{"formula": "Fe2MnGa", "sg": "Fm-3m", "xc": "PBE+D3", "spin moment of iron [μB]": 0.00, "spin moment of manganese [μB]": 2.23}
{"formula": "inverse spinel Fe3O4", "expt.": "ordered moment 4 μB (powder, for Fe, 298 K, A (tetrahedral) site, room temperature uncertain)", "xc": "AM05", "spin moment of iron [μB]": 3.31}